According to r2SCAN, Na₂LiRu₂P₂ (space group I4/mmm, No. 139) has a magnetic moment per atom of 0.00 μB/atom.

According to PBE, ScTeCl (space group P6₃mc, No. 186) has a magnetic moment per atom of 0.00 μB/atom.

At the PBE level, Mn₅Pd₁₄ (space group C2/m, No. 12) shows a magnetic moment per atom of 0.00 μB/atom.

At the r²SCAN+rVV10 level, Na2Y2PoSe3 (space group R3m) shows a magnetic moment per atom of 0.00 μB/atom.

At the r2SCAN level, NpSe₃ (space group P2₁/m, No. 11) (remark: the magnetic order is undecided) shows a magnetic moment per atom of 0.00 μB/atom.

At the PBE level, Ni3Ru2Os2O12 (space group C2/m) shows a magnetic moment per atom of 0.00 μB/atom.

According to PBE, Na₄CoO₄ (space group P1̄, No. 2) has a magnetic moment per atom of 0.00 μB/atom.

At the r2SCAN level, LaFeSb₂ (space group P4/nmm, No. 129) (remark: the magnetic order is undecided) shows a magnetic moment per atom of 0.77 μB/atom.

At the HSE06 level, ZnWO₄ (space group F4̄3m, No. 216) shows a magnetic moment per atom of 0.00 μB/atom.

At the PBE level, ZrNi₃B₂ (space group P6̄2m, No. 189) shows a magnetic moment per atom of 0.00 μB/atom.

At the r2SCAN level, CeCoGa₅ (space group P4/mmm, No. 123) shows a magnetic moment per atom of 0.10 μB/atom.

According to PBE+U, Na₂CrO₄ (space group Fd3̄m, No. 227) has a magnetic moment per atom of 0.00 μB/atom.